DFT results

With ωB97M-V//ωB97X-D3(BJ), we obtain for e⁻ + Pt(OH)(hexafluoroacetylacetonate) → Pt(OH) + rearranged hexafluoroacetylacetonate⁺ + 2 e⁻ in the gas phase (hfac: hexafluoroacetylacetonato) (remark: not checked against measurements) a thermochemical threshold Eth(0 K) of 13.51 eV.